We ran DFT (LDA) on NaHgF3 (space group R3c) (remark: doubtful: it relaxed to a cell whose proportions differ from the given one's by over 8%) and found that its electron effective mass m* is 0.44 m0.

We ran r2SCAN+D3(BJ) on hydrogen chloride (space group #62) and found that its electron effective mass m* is 0.48 m0.

When Al$_4$Sc$_2$InN$_7$ (space group #160) (-1% biaxial strain in the (0001) plane) is calculated with DFT (PBEsol), the electron effective mass m* is 0.40 m0.

When C$_6$H$_{22}$Br$_4$N$_2$Sn (space group #2) is calculated with vdW-DF-cx, the electron effective mass m* is 1.12 m0.

When Ca2Sc2O5 (space group P4/mmm) is calculated with mBEEF, the electron effective mass m* is 0.82 m0.

We ran vdW-DF-cx on Zn$_4$HgS$_3$Se$_2$ (space group #44) and found that its electron effective mass m* is 0.11 m0.

When Ga6BN2As5 (space group Cm) is calculated with DFT (r2SCAN) (remark: doubtful), the electron effective mass m* is 0.07 m0.

When h-boron nitride (+1.5% uniaxial strain along [1-100]) is calculated with rev-vdW-DF2, the electron effective mass m* is 0.52 m0.

We ran DFT (r2SCAN) on C$_8$H$_2$F$_4$O$_4$ (space group #12) (at 4.5 GPa) (remark: doubtful) and found that its electron effective mass m* is 2.89 m0.

We ran EV93 on Yb$_2$H$_3$Br (space group #164) and found that its electron effective mass m* is 0.43 m0.

We ran TASK on ZnLiNaS$_2$ (space group #156) and found that its electron effective mass m* is 0.29 m0.

We ran vdW-DF on MgCaLi$_2$Cl$_6$ (space group #146) and found that its electron effective mass m* is 0.46 m0.

When CsCuF6 (space group R-3) is calculated with LMBJ (remark: doubtful), the electron effective mass m* is 8.96 m0.

We ran DFT (r2SCAN) on CsRbAg6Te4 (space group C2/m) (+1.6% uniaxial strain along [001], other dimensions held) and found that its electron effective mass m* is 0.70 m0.

We ran DFT (PBEsol) on Zn$_6$BeSe$_7$ (space group #160) and found that its electron effective mass m* is 0.11 m0.

We ran mTASK on 2H-tungsten diselenide (+2.25% shear strain between [1-100] and [11-20]) (remark: doubtful) and found that its electron effective mass m* is 0.55 m0.

When Mg$_4$SSe$_2$Te (space group #160) is calculated with AK13, the electron effective mass m* is 0.35 m0.

We ran hybrid DFT (HSE06) on lithium niobite (LiNbO$_2$) (-3.6% uniaxial strain along [11-20], other dimensions held) and found that its electron effective mass m* is 1.31 m0.

We ran SCAN+rVV10 on Al$_3$InAsSb$_3$ (space group #156) and found that its electron effective mass m* is 0.08 m0.

When C$_4$H$_8$N$_{10}$O$_8$ (space group #2) (at 3 GPa) is calculated with HSEsol (remark: doubtful), the electron effective mass m* is 3.74 m0.

When AlLaSiO$_5$ (space group #15) is calculated with DFT (r2SCAN) (remark: doubtful), the electron effective mass m* is 7.74 m0.

When AlGa$_7$P$_4$As$_4$ (space group #160) is calculated with DFT (PBEsol), the electron effective mass m* is 0.09 m0.

We ran DFT (r2SCAN) on AgYSe$_2$ (space group #12) (remark: doubtful) and found that its electron effective mass m* is 0.83 m0.

When Al$_2$SSe$_2$ (space group #9) (+1% uniaxial strain along [001], other dimensions held) is calculated with DFT (PBEsol), the electron effective mass m* is 0.22 m0.

We ran PBEsol+D3(BJ) on PICl$_6$ (space group #113) (remark: doubtful) and found that its electron effective mass m* is 4.37 m0.

When ZrAl$_4$GeS$_{10}$ (space group #38) (+0.5% biaxial strain in the (100) plane) is calculated with GLLB-SC (remark: doubtful), the electron effective mass m* is 1.06 m0.

When Cs2SrS2O8 (space group R-3m) is calculated with DFT (LDA), the electron effective mass m* is 0.44 m0.

When Al$_4$SiC$_4$ (space group #186) (at 1.5 GPa) is calculated with PBEsol+D3(BJ), the electron effective mass m* is 0.32 m0.

When Mg3HgZnTe5 (space group R3m) is calculated with DFT (r2SCAN), the electron effective mass m* is 0.12 m0.

When IrTeBr (space group #156) is calculated with vdW-DF, the electron effective mass m* is 1.20 m0.

When Mg$_2$Pb$_2$SSe$_3$ (space group #156) is calculated with DFT (r2SCAN), the electron effective mass m* is 0.47 m0.

When AgCN (space group R3m) (-0.5% biaxial strain in the (11-20) plane) is calculated with HSE06+D3, the electron effective mass m* is 0.65 m0.